Simulation summary

[HSE06] K2Zn3SnP4 (Cm): volume per atom = 23.3 Å³/atom
[r²SCAN+U] WBO4 (I41/a): volume per atom = 7.9 Å³/atom